Computed values

* homogeneous gas-phase protolytic reaction between Al(CH3)3 and HBr producing Al(CH3)2Br and CH4: CCSD(T)//ωB97X-D3(BJ) ΔH_rxn at 298 K -174.1 kJ mol⁻¹
* gas-phase protolysis Rh(C2H4)2Cp + CH3C(O)OH → Rh(CH3C(O)O)(C2H4)2 + CpH: ωB97M-V//ωB97X-D3(BJ) (remark: this method missed its lab check on transition metals' reaction enthalpies) ΔH_rxn at 298 K 74.2 kJ mol⁻¹, molar Gibbs energy change on reaction at 100 °C and a pressure of 1 bar 73.2 kJ mol⁻¹, molar Gibbs energy change on reaction at 200 °C and a pressure of 1 bar 73.3 kJ mol⁻¹, molar Gibbs energy change on reaction at 300 °C and a pressure of 1 bar 73.6 kJ mol⁻¹, molar Gibbs energy change on reaction at 400 °C and a pressure of 1 bar 73.9 kJ mol⁻¹
* gas-phase formation of GeH3Cl and BH2Cl from GeH2Cl2 and BH3 via ligand exchange: ωB97M-V//ωB97X-D3(BJ) (remark: not checked against measurements) ΔH_rxn at 298 K -29.5 kJ mol⁻¹, molar Gibbs energy change on reaction at 100 °C and a pressure of 1 bar -33.1 kJ mol⁻¹, molar Gibbs energy change on reaction at 200 °C and a pressure of 1 bar -33.9 kJ mol⁻¹, molar Gibbs energy change on reaction at 300 °C and a pressure of 1 bar -34.7 kJ mol⁻¹, molar Gibbs energy change on reaction at 400 °C and a pressure of 1 bar -35.4 kJ mol⁻¹
* the gas-phase abstraction SiH(N(CH3)2)3 + OH → SiH(N(CH2)(CH3))(N(CH3)2)2 + H2O: ωB97M-V//ωB97X-D3(BJ) ΔH_rxn at 298 K -111.1 kJ mol⁻¹, molar Gibbs energy change on reaction at 100 °C and a pressure of 1 bar -118.0 kJ mol⁻¹, molar Gibbs energy change on reaction at 200 °C and a pressure of 1 bar -120.0 kJ mol⁻¹, molar Gibbs energy change on reaction at 300 °C and a pressure of 1 bar -122.2 kJ mol⁻¹, molar Gibbs energy change on reaction at 400 °C and a pressure of 1 bar -124.4 kJ mol⁻¹
* gas-phase formation of WH(CH3)5 and BH2CH3 from W(CH3)6 and BH3 via ligand exchange: r2SCAN-D4//ωB97X-D3(BJ) (remark: not checked against measurements) ΔH_rxn at 298 K -63.7 kJ mol⁻¹
* gas-phase abstraction Rh(acac)(cod) + CH3 → Rh(CH3C(O)CHC(CH2)O)(cod) + CH4, acac: acetylacetonate, cod: 1,5-cyclooctadiene: r2SCAN-D4//ωB97X-D3(BJ) (remark: the same calculation in ωB97M-V missed its lab check on transition metals' reaction enthalpies) ΔH_rxn at 298 K -49.1 kJ mol⁻¹
* oxidative addition reaction RhH(PF3)3 + N2H4 → RhH(NH2)2(PF3)3 in the gas phase: r2SCAN-D4//ωB97X-D3(BJ) (remark: the same calculation in ωB97M-V missed its lab check on transition metals' reaction enthalpies; a species has a lower, rearranged form; a species is a high-lying quintet, not what would really form) ΔH_rxn at 298 K 327.7 kJ mol⁻¹
* gas-phase ligand exchange Ti(N(CH3)2)3Cp + AlCl3 → Ti(N(CH3)2)3Cl + AlCpCl2: r2SCAN-D4//ωB97X-D3(BJ) (remark: not checked against measurements) ΔH_rxn at 298 K -8.5 kJ mol⁻¹
* gas-phase addition MoO2(acac)2 + Si2H6 → MoO(SiH3O)(SiH3)(acac)2, acac: acetylacetonate: PW6B95-D3(BJ)//ωB97X-D3(BJ) (remark: not checked against measurements; a species has a lower, rearranged form) ΔH_rxn at 298 K -47.4 kJ mol⁻¹
* gas-phase reaction Hf(CH3)2Cp2 + SiH(NH2)3 → HfH(CH3)2Cp + Si(NH2)3(cyclo[CHCHCHCHCH]), second reactant: a molecular model of a hydride on nitride; surface modeled: silicon nitride: PW6B95-D3(BJ)//ωB97X-D3(BJ) (remark: not checked against measurements) ΔH_rxn at 298 K 190.0 kJ mol⁻¹
* oxidative addition reaction Ir(CH2CHCH2)(CO)2 + CH3OH → IrH(CH2CHCH2)(CH3O)(CO)2 in the gas phase: PW6B95-D3(BJ)//ωB97X-D3(BJ) (remark: the same calculation in ωB97M-V missed its lab check on transition metals' reaction enthalpies) ΔH_rxn at 298 K 29.8 kJ mol⁻¹
* the gas-phase ligand exchange Mo(CH2CHCH2)Cp(CO)2 + SiH2Cl2 → MoHCp(CO)2 + SiHCl2CH2CHCH2: PBE0-D3(BJ)//ωB97X-D3(BJ) (remark: not checked against measurements) ΔH_rxn at 298 K 133.6 kJ mol⁻¹